DFT results

- LaMg4Cu (P-62m), r2SCAN structure: HSE06 + Boltzmann transport with a constant mean free path (remark: the same calculation in r2SCAN missed its lab check; so anisotropic that a polycrystal's value can lie far from the mean) apparent carrier density from the size of the mean Hall coefficient at 295 K 1.53 ×10²² cm⁻³, Hall mobility at 295 K per nm of mean free path 2.15 cm²/(V s)
- Ti5Si3 (P63/mcm), dissolved Li, rich limits set by the pure elements or spontaneous vacancies, ignoring other compounds: PBEsol on r²SCAN geometries (remark: the same calculation in r2SCAN missed its lab check) equilibrium activation energy of diffusion by Ti vacancies, from its most stable site (Ti-rich) 5.54 eV, equilibrium activation energy of diffusion by Ti vacancies, from its most stable site (Si-rich) 4.09 eV
- gas-phase reaction Ge(NEtMe)4 + NH3 → Ge(NH2)(NEtMe)3 + HNEtMe: ωB97M(2)//PBE0-D3(BJ) (remark: not checked against measurements) reaction enthalpy at 298 K 9.5 kJ/mol
- RuO4 on hydroxylated α-Al2O3(0001) with 15.3 bridging OH per nm², non-dissociative adsorption, θ = 0.73 nm⁻²: rev-vdW-DF2//r²SCAN+rVV10 (remark: not checked against measurements; the gap nearly closes, so it's sensitive to the cell and method) adsorption energy (negative if bound) -0.50 eV
- monoclinic P21/c HfO2 with 12.5% cation-site Fe doping and 3.12% of O sites vacant for charge compensation, fully relaxed, single Hf28Fe4O62 SQS: LDA (remark: not checked against measurements) energy relative to the polar Pca21 phase -47.3 meV per formula unit
- O dangling bond (backed by one Si) with added H near the interface of SiO2 on Si(001) (model 3), distance from interface 1 into the amorphous SiO2: 5.4 Å: HSE06 (remark: one site in one model; a lower structure may be missing; this method missed its lab check) binding energy (positive if bound) relative to a free H atom (charge 0 before and after) 5.42 eV, binding energy (positive if bound) relative to a free H atom (Fermi level at the VBM of Si) 5.32 eV, binding energy (positive if bound) relative to a free H atom (Fermi level at mid-gap of Si) 4.76 eV, binding energy (positive if bound) relative to a free H atom (Fermi level at the CBM of Si) 4.19 eV
- the aqueous cleavage of the Si-O bond of SiF3-OSi(CH3)3 (a cluster model of a silylated oxide or low-k film) by HF2⁻, 3 further explicit waters, etchant at 1 mol/L, associative path: ωB97M-V/SMD//B3LYP-D4 (remark: this method missed its lab check) electronic energy of the reactant complex relative to the separated reactants -29.6 kJ/mol, electronic energy of the first intermediate relative to the separated reactants (adduct) -78.0 kJ/mol, electronic energy of the second transition state relative to the separated reactants (Si-F forms and 4 H transfers) -58.7 kJ/mol, electronic energy of the second intermediate relative to the separated reactants (adduct) -112.8 kJ/mol, electronic energy of the third transition state relative to the separated reactants (Si-O breaks) -79.2 kJ/mol, electronic energy of the product complex relative to the separated reactants -111.6 kJ/mol
- baddeleyite (ZrO2), Co_Zr defect, total magnetic moment 5 μB for q = +2 and 4 μB for q = +1: r²SCAN + one-dimensional multiphonon theory with HSE06 coupling (remark: the same atoms are lower as another defect; the spin is unsure; one charge would lose its carrier to a band; the host also self-traps holes; from an extrapolated curve; such values missed their lab check badly, and real capture can be far faster) direct multiphonon capture cross-section at 300 K (hole capture at charge +1) 4.8e-22 cm²